Simulation summary

[r²SCAN] Ra₂ScIrO₆ (space group Fm3̄m): imaginary part of the interband dielectric function at 3 eV = 1.4, imaginary part of the interband dielectric function at 5 eV = 2.5
[r2SCAN+rVV10] SrIn₂Bi (space group P4/mmm): imaginary part of the interband dielectric function at 0.5 eV = 103, imaginary part of the interband dielectric function at 0.75 eV = 81, imaginary part of the interband dielectric function at 1 eV = 51, imaginary part of the interband dielectric function at 1.25 eV = 28, imaginary part of the interband dielectric function at 1.5 eV = 24, imaginary part of the interband dielectric function at 2 eV = 14
[r²SCAN] Y3Ir2Si2 (space group Cmcm): imaginary part of the interband dielectric function at 0.5 eV = 37, imaginary part of the interband dielectric function at 0.75 eV = 28, imaginary part of the interband dielectric function at 1 eV = 23, imaginary part of the interband dielectric function at 1.25 eV = 23, imaginary part of the interband dielectric function at 1.5 eV = 21, imaginary part of the interband dielectric function at 2 eV = 18
[r²SCAN] LaPt₂Au₁₀ (space group Fmmm): imaginary part of the interband dielectric function at 3 eV = 12, imaginary part of the interband dielectric function at 5 eV = 6.0
[r²SCAN] Mo₂Rh₉Zn (space group P4/mmm): imaginary part of the interband dielectric function at 0.5 eV = 68, imaginary part of the interband dielectric function at 0.75 eV = 72, imaginary part of the interband dielectric function at 1 eV = 80, imaginary part of the interband dielectric function at 1.25 eV = 72, imaginary part of the interband dielectric function at 1.5 eV = 61, imaginary part of the interband dielectric function at 2 eV = 62
[r²SCAN] Ir₄Zn₃Ga (space group I4/mmm): imaginary part of the interband dielectric function at 3 eV = 12, imaginary part of the interband dielectric function at 5 eV = 5.6
[r²SCAN] Pd₅InSn (space group P4/mmm): imaginary part of the interband dielectric function at 3 eV = 9.0, imaginary part of the interband dielectric function at 5 eV = 4.9
[r²SCAN] Hf₄TiRu₅ (space group P4/mmm): imaginary part of the interband dielectric function at 3 eV = 20, imaginary part of the interband dielectric function at 5 eV = 15
[r²SCAN] IrCuAg (space group P4/nmm): imaginary part of the interband dielectric function at 3 eV = 13, imaginary part of the interband dielectric function at 5 eV = 5.5
[r²SCAN] Rh₅Ir₄ (space group I4/mmm): imaginary part of the interband dielectric function at 0.5 eV = 173, imaginary part of the interband dielectric function at 0.75 eV = 83, imaginary part of the interband dielectric function at 1 eV = 59, imaginary part of the interband dielectric function at 1.25 eV = 48, imaginary part of the interband dielectric function at 1.5 eV = 47, imaginary part of the interband dielectric function at 2 eV = 37
[r2SCAN+rVV10] Y₆TeSe₅ (space group C2/m): imaginary part of the interband dielectric function at 0.5 eV = 42, imaginary part of the interband dielectric function at 0.75 eV = 28, imaginary part of the interband dielectric function at 1 eV = 29, imaginary part of the interband dielectric function at 1.25 eV = 12, imaginary part of the interband dielectric function at 1.5 eV = 6.7, imaginary part of the interband dielectric function at 2 eV = 3.4
[r²SCAN] Ca2Ir2ZnAl (space group Ibam): imaginary part of the interband dielectric function at 3 eV = 13, imaginary part of the interband dielectric function at 5 eV = 4.5
[r²SCAN] Sc2TaRu5Si2 (space group P4/mbm): imaginary part of the interband dielectric function at 0.5 eV = 15, imaginary part of the interband dielectric function at 0.75 eV = 11, imaginary part of the interband dielectric function at 1 eV = 13, imaginary part of the interband dielectric function at 1.25 eV = 17, imaginary part of the interband dielectric function at 1.5 eV = 19, imaginary part of the interband dielectric function at 2 eV = 19
[r²SCAN] Zr₂Pt₉Zn (space group P4/mmm): imaginary part of the interband dielectric function at 0.5 eV = 31, imaginary part of the interband dielectric function at 0.75 eV = 28, imaginary part of the interband dielectric function at 1 eV = 23, imaginary part of the interband dielectric function at 1.25 eV = 24, imaginary part of the interband dielectric function at 1.5 eV = 27, imaginary part of the interband dielectric function at 2 eV = 38
[r²SCAN] LaRuCu (space group Imma): imaginary part of the interband dielectric function at 0.5 eV = 68, imaginary part of the interband dielectric function at 0.75 eV = 40, imaginary part of the interband dielectric function at 1 eV = 30, imaginary part of the interband dielectric function at 1.25 eV = 36, imaginary part of the interband dielectric function at 1.5 eV = 40, imaginary part of the interband dielectric function at 2 eV = 24
[r²SCAN] YHf2NiCu2Al3 (space group Amm2): imaginary part of the interband dielectric function at 0.5 eV = 68, imaginary part of the interband dielectric function at 0.75 eV = 44, imaginary part of the interband dielectric function at 1 eV = 31, imaginary part of the interband dielectric function at 1.25 eV = 23, imaginary part of the interband dielectric function at 1.5 eV = 23, imaginary part of the interband dielectric function at 2 eV = 20
[r²SCAN] CaMgAu₂Al (space group I4̄m2): imaginary part of the interband dielectric function at 0.5 eV = 87, imaginary part of the interband dielectric function at 0.75 eV = 31, imaginary part of the interband dielectric function at 1 eV = 37, imaginary part of the interband dielectric function at 1.25 eV = 29, imaginary part of the interband dielectric function at 1.5 eV = 24, imaginary part of the interband dielectric function at 2 eV = 8.0
[r²SCAN] V₂Rh₉Zn (space group P4/mmm): imaginary part of the interband dielectric function at 3 eV = 20, imaginary part of the interband dielectric function at 5 eV = 5.8
[r²SCAN] Y₄AgGa₃ (space group P4/mmm): imaginary part of the interband dielectric function at 0.5 eV = 26, imaginary part of the interband dielectric function at 0.75 eV = 22, imaginary part of the interband dielectric function at 1 eV = 23, imaginary part of the interband dielectric function at 1.25 eV = 36, imaginary part of the interband dielectric function at 1.5 eV = 34, imaginary part of the interband dielectric function at 2 eV = 22
[r²SCAN] Y2Cu4SnGe3 (space group P-4m2): imaginary part of the interband dielectric function at 3 eV = 14, imaginary part of the interband dielectric function at 5 eV = 8.7
[r²SCAN] Zr3Rh9Sn3Si2 (space group P-62m): imaginary part of the interband dielectric function at 3 eV = 17, imaginary part of the interband dielectric function at 5 eV = 9.3
[r²SCAN] Rh₁₀GeAs₄ (space group R3̄m): imaginary part of the interband dielectric function at 3 eV = 9.7, imaginary part of the interband dielectric function at 5 eV = 10
[r²SCAN] TaV₃Mn₄ (space group Pmmm): imaginary part of the interband dielectric function at 0.5 eV = 49, imaginary part of the interband dielectric function at 0.75 eV = 32, imaginary part of the interband dielectric function at 1 eV = 27, imaginary part of the interband dielectric function at 1.25 eV = 21, imaginary part of the interband dielectric function at 1.5 eV = 19, imaginary part of the interband dielectric function at 2 eV = 19
[r²SCAN] TaNbGaC (space group P-3m1): imaginary part of the interband dielectric function at 3 eV = 19, imaginary part of the interband dielectric function at 5 eV = 11
[r²SCAN] BaPtCu₂ (space group R3m): imaginary part of the interband dielectric function at 3 eV = 7.3, imaginary part of the interband dielectric function at 5 eV = 5.0
[r²SCAN] Sc4PdAu3 (space group Pmmm): imaginary part of the interband dielectric function at 0.5 eV = 45, imaginary part of the interband dielectric function at 0.75 eV = 19, imaginary part of the interband dielectric function at 1 eV = 8.9, imaginary part of the interband dielectric function at 1.25 eV = 5.3, imaginary part of the interband dielectric function at 1.5 eV = 5.3, imaginary part of the interband dielectric function at 2 eV = 4.5
[r²SCAN] Na2MgIn (space group F-43m): imaginary part of the interband dielectric function at 0.5 eV = 26, imaginary part of the interband dielectric function at 0.75 eV = 24, imaginary part of the interband dielectric function at 1 eV = 11, imaginary part of the interband dielectric function at 1.25 eV = 4.8, imaginary part of the interband dielectric function at 1.5 eV = 6.8, imaginary part of the interband dielectric function at 2 eV = 35
[r²SCAN] Sc5Mg2Ag2Zn (space group P4/mbm): imaginary part of the interband dielectric function at 0.5 eV = 72, imaginary part of the interband dielectric function at 0.75 eV = 43, imaginary part of the interband dielectric function at 1 eV = 40, imaginary part of the interband dielectric function at 1.25 eV = 28, imaginary part of the interband dielectric function at 1.5 eV = 21, imaginary part of the interband dielectric function at 2 eV = 16
[r²SCAN] TaNiB (space group P2₁/m): imaginary part of the interband dielectric function at 3 eV = 19, imaginary part of the interband dielectric function at 5 eV = 10
[r²SCAN] Sr2Pt4Si2As (space group I-4m2): imaginary part of the interband dielectric function at 0.5 eV = 42, imaginary part of the interband dielectric function at 0.75 eV = 41, imaginary part of the interband dielectric function at 1 eV = 34, imaginary part of the interband dielectric function at 1.25 eV = 27, imaginary part of the interband dielectric function at 1.5 eV = 20, imaginary part of the interband dielectric function at 2 eV = 15
[r²SCAN] Na₃Zn₄F₁₂ (space group Im3̄): imaginary part of the interband dielectric function at 3 eV = 0.02, imaginary part of the interband dielectric function at 5 eV = 0.00
[r2SCAN+rVV10] SrMo₆Te₈ (space group R3̄): imaginary part of the interband dielectric function at 3 eV = 16, imaginary part of the interband dielectric function at 5 eV = 10